Si: silicon with 1 B and 1 P added, and 4 Si removed, structure ca59c1
functional: PBEsol
total energy change from the initial state: -0.65 eV

SiC: 4H-SiC with 3 O added, structure 8d37e5
functional: DFT (r2SCAN)
total energy change from the initial state: -1.24 eV

BN: monolayer hexagonal BN with 1 C, 1 O and 1 H added, and 1 B and 2 N removed, structure 914904
functional: PBEsol
total energy change from the initial state: -1.86 eV

HfO2: monoclinic HfO2 with 1 F, 1 La and 1 O added, and 1 Hf removed, in charge state −2, structure d68895
functional: PBEsol
total energy change from the initial state: 1.08 eV

GaN: the GaN(10−10) surface with 4 Mg added and 3 Ga removed, structure 57dd98
functional: PBEsol
total energy change from the initial state: 0.30 eV

GaAs: GaAs with 1 Te added and 3 As removed, in charge state −1, structure c00262
functional: PBEsol
total energy change from the initial state: -0.08 eV

ZrO2: monoclinic ZrO2 with 1 H added, in charge state +1, structure b52e6f
functional: PBEsol
total energy change from the initial state: -0.54 eV

SiO2: α-quartz with 1 C and 3 N added, and 2 O removed, structure a17766
functional: PBEsol
total energy change from the initial state: -2.56 eV

Al2O3: α-Al2O3 with 1 O and 4 H added, in charge state +2, structure eae861
functional: PBEsol
total energy change from the initial state: -1.64 eV

Ge: germanium with 1 B, 1 C and 1 H added, and 2 Ge removed, structure 9e4ca8
functional: PBEsol
total energy change from the initial state: 0.53 eV

AlN supercell with 1 extra O, 2 extra Si and 2 missing Al (q = −2, structure 590512)
functional: PBEsol
total energy change from the initial state: -1.10 eV

InSe: monolayer InSe with 2 O added and 1 Se removed, structure 8017f7
functional: PBEsol
total energy change from the initial state: -1.20 eV